Computed values

Mg$_2$STe$_4$Zn$_3$ (No. 160), +1% biaxial strain in the (11-20) plane; PBEsol; elastic strain energy 1.493 meV per atom; mean biaxial stress (tension positive) 0.857 GPa